First-principles data

Si3CSn2 (Cm), (010) surface, 7.7 Å film by DFT (PBEsol) → surface energy 1.11 J/m2
alpha-V2O5 (Pmmn), (100) surface, 8.8 Å film by DFT-LDA (remark: doubtful: it includes the strain energy of another functional's geometry) → surface energy 0.92 J/m2
Zn₅Pt₆Zr(010) slab (Cmmm), thickness t = 18.0 Å by DFT (r2SCAN) → surface energy 1.78 J/m2
SnPd₅(110) slab (Cmme), thickness t = 4.5 Å by PET-OMat-S (machine-learned potential) → surface energy 1.15 J/m2
B4P3As (P3m1), (11-20) surface, 6.5 Å film by PET-MAD-S 1.6+D3(BJ) (machine-learned potential) → surface energy 1.93 J/m2
InZnPt(110) slab (F4̄3m), thickness t = 6.5 Å by HSE12s+SOC (remark: doubtful: it includes the strain energy of another functional's geometry) → surface energy 0.98 J/m2
wurtzite-derived cadmium germanium nitride(010) slab, thickness t = 13.7 Å by DFT (PBEsol) → surface energy 1.56 J/m2
Rh2In3 (P-3m1), (0001) surface, 10.9 Å film by PET-OMAD-S (machine-learned potential) → surface energy 1.10 J/m2
PdTa₅(110) slab (P4/mmm), thickness t = 4.6 Å by r2SCAN+SOC (remark: doubtful: it includes the strain energy of another functional's geometry) → surface energy 2.53 J/m2
GaCa₂Si(010) slab (Amm2), thickness t = 8.8 Å by vdW-DF-cx (remark: doubtful: it includes the strain energy of another functional's geometry) → surface energy 1.18 J/m2
VNa₂KSe₄(100) slab (I4̄2m), thickness t = 11.2 Å by LAK (remark: doubtful: it includes the strain energy of another functional's geometry) → surface energy 0.27 J/m2
potassium monouranate (K₂UO₄) (I4/mmm), (001)-oriented surface, thickness t = 13.2 Å by hybrid DFT (HSE06) → surface energy 0.19 J/m2
IrRu(101̄0) slab (P3̄m1), thickness t = 7.0 Å by r2SCAN+rVV10 (remark: doubtful: it includes the strain energy of another functional's geometry) → surface energy 3.26 J/m2
TlCs₂Sb(010) slab (P2₁/m), thickness t = 4.7 Å by DFT (r2SCAN) → surface energy 0.18 J/m2
Au₃Hf₂(001) slab (P4/nmm), thickness t = 14.9 Å by DFT (r2SCAN) → surface energy 2.86 J/m2
In₉Rh₂(001) slab (P2₁/c), thickness t = 14.5 Å by PET-OMAD-S (machine-learned potential) → surface energy 0.88 J/m2
CuLaSrSe₃(010) slab (P2₁/m), thickness t = 10.3 Å by r2SCAN+SOC (remark: doubtful: it includes the strain energy of another functional's geometry) → surface energy 0.74 J/m2
Nb5Ir4Rh (P4/mmm), (101) surface, 5.6 Å film by DFT (PBEsol) → surface energy 3.03 J/m2
Ni₂TiHf(010) slab (P2₁/m), thickness t = 5.9 Å by MACE-MPA-0 (machine-learned potential) → surface energy 1.85 J/m2
lead(II) selenide (PbSe) (P6₃/mmc), (101̄0)-oriented surface, thickness t = 7.3 Å by hybrid DFT (HSE06) (remark: doubtful: it includes the strain energy of another functional's geometry) → surface energy 0.21 J/m2
Sn₂Au₂CuAg(100) slab (Immm), thickness t = 4.0 Å by DFT (r2SCAN) → surface energy 0.71 J/m2
GaNbO4 (I41md), (110) surface, 4.6 Å film by SevenNet-l3i5 (machine-learned potential) → surface energy 0.70 J/m2
Ni₅Ta(100) slab (C2/m), thickness t = 15.2 Å by hybrid DFT (HSE06) (remark: doubtful: it includes the strain energy of another functional's geometry) → surface energy 2.35 J/m2
Cu₃Pd(101̄0) slab (P6₃/mmc), thickness t = 9.0 Å by WC (remark: doubtful: it includes the strain energy of another functional's geometry) → surface energy 1.69 J/m2